Simulation summary

r²SCAN+rVV10 run on HgZn4BeTe6 (P-421m) finished: shear modulus G = 25 GPa, Young's modulus (Y) = 64 GPa
r²SCAN+rVV10 run on Ta3Ir4Al2Sb3 (P-43m), (100) surface finished: electron work function = 4.21 eV
PET-OMAD, anharmonic (SCPH), on a structure that the potential relaxed and DFT didn't run on AgPN2 (I-42d), temperature: 300 finished: MLIP-based SCPH lowest static phonon frequency of the superlattice at 300 K = 67 cm^-1, static frequency of the softest cell-doubling mode at 300 K (SCPH, machine-learned potential) = 74 cm^-1, static frequency of the lowest Γ-point optical phonon, if polar, at 300 K from SCPH with a machine-learned potential = 91 cm^-1, anharmonicity measure σ including zero-point motion at 300 K from SCPH with a machine-learned potential = 0.20, MLIP-based SCPH lattice vibrational free energy at 300 K = 55.7 meV per atom, dynamical stabilization temperature (SCPH, machine-learned potential) = 0.0 K
r²SCAN run on WSrRaO5 (Pnma) finished: magnetic moment = 0.00 μB per atom
r²SCAN run on SnMn2N3 (Cmc21) finished: shear modulus G = 42 GPa, Young's modulus (Y) = 115 GPa
HSE06 run on V2Ni6O9 (P-1) finished: volume = 9.6 Å^3/atom
r²SCAN+U run on La7Ni8ScO32 (P1) finished: crystallographic density Dx = 5.46 g/cc
r²SCAN run on HfLa2O5 (Pnma) finished: volume = 15.5 Å^3/atom
r²SCAN run on PtPd6IrCo2 (P4/mmm) finished: E_form = 0.00 eV atom⁻¹
r²SCAN+U run on HfMnO3 (R3c) finished: shear modulus G = 83 GPa, Young's modulus (Y) = 217 GPa
r²SCAN run on Rh12InSb10Se13(101) surface (P1) (remark: on the InSb2Se3 side of (101), next to Rh) finished: dissociation barrier of adsorbed H2 (r2SCAN) = 0.00 eV, DFT-r2SCAN transition-state energy for bond cleavage in H2 = -0.64 eV
PBEsol run on Mo5Ti25N29 (P4/m) finished: E_form = -1.68 eV atom⁻¹
r²SCAN+rVV10 run on RbGe4Nb16Te16 (Pm) finished: calculated band-gap energy = 0.00 eV
RPBE run on IrRhP(001) surface (P4/nmm) finished: energy of hydrogen adsorption with the revised Perdew–Burke–Ernzerhof (RPBE) functional = -0.47 eV, energy of sulfur adsorption with the revised Perdew–Burke–Ernzerhof (RPBE) functional = -1.96 eV, RPBE adsorption energy difference E_ads(H) − E_ads(S) = 1.49 eV
r²SCAN run on ZnBa3O (Cmcm) finished: shear modulus G = 8 GPa, Young's modulus (Y) = 21 GPa
r²SCAN run on CuSc3SiS7 (P63), (10-10) surface finished: surface formation energy = 0.51 J/m2
MS2 run on Pt4Y3 (R-3) finished: crystallographic density Dx = 12.31 g/cc, DOS(EF) = 0.36 per eV per atom
r²SCAN run on Mg38TeSe31S6 (P-6) finished: E_form = -1.46 eV atom⁻¹
r²SCAN run on KSr4GdYAlB6O18 (P1) (remark: the magnetic order is undecided) finished: maximum on-site magnetic moment = 6.89 μ_B, Js = 0.21 T, energy of the lowest non-ferromagnetic order relative to the ferromagnetic state = 0.0 meV per magnetic atom
band alignment (HSE06, as a correction to r²SCAN) run on TaGaCa2O6(001) surface (P21/c), against: SiC (remark: from the mean of two faces 2.0 eV apart; about 1.8 eV more on a face of like energy) finished: HSE06 valence band offset (hole barrier) from cubic SiC = 0.10 eV, limiting injection barrier from cubic SiC (HSE06) = 0.10 eV
r²SCAN run on TaHfC2 (P63/mmc), V_C^{×} defect finished: net moment change per monovacancy (ΔM_vac) = 0.00 μ_B
r²SCAN+U run on Rh2Ni5O8 (Immm) (remark: the magnetic order is undecided) finished: magnetic moment = 0.13 μB per atom
r²SCAN+rVV10 run on BiBa3O5 (Cm) finished: E_form = -2.40 eV atom⁻¹
r²SCAN run on Ni4ZrHf3 (Pmm2) finished: magnetic moment = 0.00 μB per atom
r²SCAN run on RbTa8B2Te8 (Cm) finished: magnetic moment = 0.00 μB per atom
HSE06 run on InAl3P4 (P-43m) finished: volume = 21.7 Å^3/atom
r²SCAN run on InCa3Te4 (Pm-3m) finished: shear modulus G = 23 GPa, Young's modulus (Y) = 58 GPa
r²SCAN+rVV10 run on Al2Ba3As4 (Pnma) finished: E_form = -1.19 eV atom⁻¹
r²SCAN run on Al2Ac (P6/mmm) finished: crystallographic density Dx = 5.54 g/cc, energy relative to competing phases = -51 meV per atom, E_coh per atom = 4.04 eV atom⁻¹, DOS(EF) = 0.53 per eV per atom
r²SCAN run on Ni2TbSi2 (I4/mmm) finished: crystallographic density Dx = 7.45 g/cc, energy relative to competing phases = -58 meV per atom, DOS(EF) = 0.59 per eV per atom
r²SCAN run on Nb2CuNa3Sb2O12 (P-1) finished: volume = 13.2 Å^3/atom
HSE06 run on RbScHf2Se6 (P-31m) finished: calculated band-gap energy = 1.67 eV